Calculated properties

Formula & Space group & Theory & Result \\
\hline
C$_2$H$_2$F$_5$N$_3$S & #14 & r²SCAN+SOC & valence-band spin splitting 0.00 meV; spin-splitting coefficient α$_{VB}$ 0.00 eV Å; CB spin splitting 0.00 meV; CB spin-splitting coefficient α 0.00 eV Å \\
Sn$_4$Mg$_3$ & #166 & r2SCAN meta-GGA & cell volume per atom 25.3 Å³ per atom \\
BaSr3Mg4 & P4/mmm & r2SCAN meta-GGA & calculated band-gap energy 0.00 eV \\
KCrP2Se5S2 & C2 & r²SCAN+rVV10 shifted to the HSE06 gap & long-wavelength refractive index 2.47; high-frequency dielectric constant 6.12; index of refraction at 589 nm 2.70; static electronic birefringence 0.217; Δn at 589 nm 0.324; direct absorption edge (α = 1 μm⁻¹) 2.67 eV \\